When Y₂Bi₂O₇ (yttrium bismuth oxide) [Fd-3m, cubic] is calculated with r2SCAN meta-GGA, the bandgap calculated with spin–orbit coupling (SOC) is 0.00 eV.